Simulation summary

TiW (Cmme)
functional: PBEsol
electronic DOS in a window of about ±0.2 eV centered on the Fermi energy: 1.341 states/eV per atom
average vF: 3.042 10⁵ m/s

Zn4HfSnO8 (P2/m), neutral oxygen interstitial (O_i), 28-atom cell, from the pure elements
functional: LDA
remark: doubtful: it includes the strain energy of another functional's geometry
defect formation enthalpy ΔHf: 0.6 eV

HfSn2S2Te3Se (P1)
functional: rVV10
ΔEf: -0.5 eV/atom

Pb3SnS4 (Pmn21), nitrogen on the sulfur site (NS) (site 2 of 3), 1 in 16
functional: PBEsol
substitution energy: 2.9 eV

Y3AlO (R-3m)
functional: HSE06
electronic DOS in a window of about ±0.4 eV centered on the Fermi energy: 0.520 states/eV per atom

B4P2AsSb (P-4m2), neutral antisite boron on the phosphorus sublattice (BP), 32-atom cell
functional: HSE06
theoretical maximum gap around the Fermi energy: 0.664 eV
theoretical energy gap between occupied and unoccupied states: 0.000 eV

MgZrRhAl (F-43m)
functional: HSE06
theoretical maximum gap around the Fermi energy: 0.924 eV
theoretical energy gap between occupied and unoccupied states: 0.924 eV

CsTbS2 (R-3m)
functional: r²SCAN
net magnetization: 1.5 μB per atom

La2Pd6Zn (P-3m1), neutral B interstitial, 27-atom cell
functional: PBEsol
electronic DOS in a window of about ±0.4 eV centered on the Fermi energy: 0.315 states/eV per atom

Pb4SnSe2Te3 (C2/m), bismuth on the tellurium site (BiTe) (site 2 of 2), 1 in 9
functional: HSE06
theoretical energy gap between occupied and unoccupied states: 0.000 eV

Co2AgCu (R-3m)
functional: EAM (force field)
shear modulus (VRH average): 44.14 GPa
E_VRH: 119.9 GPa
elastic modulus C11: 215.4 GPa
elastic modulus C12: 109.8 GPa
elastic modulus C13: 95.65 GPa
elastic modulus C33: 231.9 GPa

BeCu2Br4 (I-42m)
functional: SCAN+rVV10
remark: doubtful: it includes the strain energy of another functional's geometry
ΔEf: -0.8 eV/atom